Formula, Symmetry, Method, Electronic DOS at the Fermi energy [per eV per atom]
CoVGe, "Pnma, No. 62", r²SCAN, 0.25
YCr2Al20, Fd-3m, r²SCAN, 0.42
Pd7O8, "Pm-3, No. 200", r²SCAN, 0.30
AuTi3CN, "P-3m1, No. 164", r²SCAN, 0.28
GaRhCa, "Pnma, No. 62", r²SCAN, 0.41
ZnRh3La2Ge4, "P-4m2, No. 115", r²SCAN, 0.54
In2Ni3Mg2, "R3m, No. 160", r²SCAN, 0.33
BiPtBaAs, "Cmcm, No. 63", r2SCAN+rVV10, 0.32
Sn2NiSc8, "C2/m, No. 12", r²SCAN, 0.87
YFe2GeSi, I4mm, r²SCAN, 0.27
Li3Ca2YbPb3, P-6m2, r²SCAN, 0.58
NbRh5Ga4, P4/mmm, r²SCAN, 0.31
Ga3RuV12, "Pmmm, No. 47", r²SCAN, 1.12
Ti6BiSb, Amm2, r²SCAN, 0.66
Ni6Sc12P, "Im-3, No. 204", r²SCAN, 0.87
Ga4LaSr2, "Immm, No. 71", r²SCAN, 0.55
IrTi3Te6, "R-3, No. 148", r²SCAN, 0.53
Mn9Zr2Sc, "C2, No. 5", r²SCAN, 0.64
Ga3Cu2Y2, "C2/m, No. 12", r²SCAN, 0.39
Ag2SbAsS4, "Imma, No. 74", r²SCAN, 0.027
GaIn2Zn, "R3m, No. 160", r²SCAN, 0.36
Ga2Rh3Sr, "P6/mmm, No. 191", r²SCAN, 0.44
Zn6CuTi2, "Cmmm, No. 65", r²SCAN, 0.48
AlZn2Ca2, "Immm, No. 71", r²SCAN, 0.41
Ni3Te4, "C2/m, No. 12", r²SCAN, 0.54
Al4RuNi3, "P4/mmm, No. 123", r²SCAN, 0.41
Ga3Ir2La3, "Cmcm, No. 63", r²SCAN, 0.72
Ta2CSeS, "P3m1, No. 156", r2SCAN+rVV10, 0.19
Co7Ru, Fm-3m, r²SCAN, 0.64
Pd12La4Ge, "Im-3m, No. 229", r²SCAN, 0.27
Ti3ZrSb2As2, "P3m1, No. 156", r²SCAN, 0.38
Cr3Te2S2, "C2/m, No. 12", r²SCAN, 0.31